Computed values

BN (space group F-43m), interstitial Fe
functional: DD-RSH-CAM
remark: a lower state may be missing; less sure for a partly filled d or f shell; this method missed its lab check
charge-state transition level (2+/+) referenced to the VBM: 2.84 eV
charge-state transition level (2+/+) under the CBM: 3.70 eV
charge-state transition level (+/0) referenced to the VBM: 4.11 eV
charge-state transition level (+/0) under the CBM: 2.43 eV
charge-state transition level (0/-) referenced to the VBM: 5.97 eV
charge-state transition level (0/-) under the CBM: 0.58 eV

excess Cu atom in non-crystalline In2O3, mean over the most stable site of each cell
functional: PBEsol on r2SCAN geometries
remark: not checked against measurements; a learned potential made the glass; charge or spin leaves the guest in some cells; this method may prefer other sites
charge-state transition level (2+/+) referenced to the VBM: 0.03 eV

Sn-site vacancy in a freestanding monolayer of the 1T polytype of SnSe2
functional: r2SCAN+rVV10
remark: the same atoms are lower as another defect; such values missed their lab check
charge-state transition level (2+/+) referenced to the VBM: 0.25 eV
charge-state transition level (2+/+) under the CBM: 0.85 eV
charge-state transition energy E(+2/+1) on the absolute vacuum scale: -6.08 eV
charge-state transition level (+/0) referenced to the VBM: 0.13 eV
charge-state transition level (+/0) under the CBM: 0.97 eV
charge-state transition energy E(+1/0) on the absolute vacuum scale: -6.20 eV

rhombohedral YOF (space group R-3m, no. 166), C_F defect
functional: G0W0 from r2SCAN + r2SCAN relaxation energies
remark: the host's gap may be too narrow; not converged with the cell's size; not checked against measurements
charge-state transition level (2-/3-) referenced to the VBM: 5.42 eV

cubic In2O3, N_O defect, lowest-energy configuration for each charge state
functional: DFT-r2SCAN
remark: not checked against measurements
charge-state transition level (2+/0) referenced to the VBM: 0.66 eV
pressure coefficient of ε(+2/0) − EV: -14 meV/GPa
linear pressure coefficient of E_CBM − ε(+2/0): 48 meV/GPa

3C-SiC, C_i defect, lowest-energy configuration for each charge state
functional: DFT-HSE06
remark: not checked against measurements
charge-state transition level (2+/+) referenced to the VBM: 1.03 eV
pressure coefficient of ε(+2/+1) − EV: 4 meV/GPa
linear pressure coefficient of E_CBM − ε(+2/+1): -7 meV/GPa

GaP, F_P defect
functional: DD-RSH-CAM
charge-state transition level (2+/0) referenced to the VBM: 0.78 eV
charge-state transition level (2+/0) under the CBM: 1.54 eV

monoclinic Ga2O3, Te_O defect, on O bonded to 4 Ga at 2.01 Å on average, magnetization 0 μB per cell at charge +6 and 1 μB per cell at charge +5, not the lowest-energy form at charge +5
functional: DFT-r2SCAN
remark: it has rearranged away from the named sites; the same atoms are lower as another defect; one charge is never the lowest (negative U); an unsure charge correction; this method missed its lab check
charge-state transition level (6+/5+) referenced to the VBM: 0.96 eV
charge-state transition level (6+/5+) under the CBM: 2.07 eV

tetragonal perovskite TiBaO3, Si_Ti defect
functional: DFT-HSE06
remark: the perfect host is probably unstable at 0 K; the carriers may be the host's own; a charge may not be stable; the host's gap is unsure
charge-state transition level (2+/0) referenced to the VBM: 0.74 eV
charge-state transition level (2+/0) under the CBM: 2.62 eV

ferroelectric orthorhombic HfO2, N_O defect, lowest-energy configuration for each charge state
functional: DD-r2SCAN
remark: not checked against measurements
charge-state transition level (+/0) referenced to the VBM: 1.92 eV
pressure coefficient of ε(+1/0) − EV: -17 meV/GPa
linear pressure coefficient of E_CBM − ε(+1/0): 28 meV/GPa

adatom of H on the Se face on free-standing monolayer WSSe (Janus 2H)
functional: r2SCAN+rVV10
remark: the same atoms are lower as another defect; such values missed their lab check
charge-state transition level (+/0) referenced to the VBM: 0.68 eV
charge-state transition level (+/0) under the CBM: 1.17 eV
charge-state transition energy E(+1/0) on the absolute vacuum scale: -4.98 eV
charge-state transition level (0/-) referenced to the VBM: 1.58 eV
charge-state transition level (0/-) under the CBM: 0.27 eV
charge-state transition energy E(0/-1) on the absolute vacuum scale: -4.09 eV

zincblende SiGe, interstitial vanadium, ordered alloy, ground-state structure in each charge state
functional: DD-r2SCAN
remark: the spin is unsure; not checked against measurements
charge-state transition level (2+/+) referenced to the VBM: 0.40 eV
pressure coefficient of ε(+2/+1) − EV: -6 meV/GPa
linear pressure coefficient of E_CBM − ε(+2/+1): -10 meV/GPa